DFT results

We ran SevenNet-l3i5 (machine-learned potential) on CaRhFeAsP (C2, no. 5) and found that its mixing energy relative to CaRhFeP2 and CaRhFeAs2 in the I-4m2 structure is -19.86 meV atom⁻¹.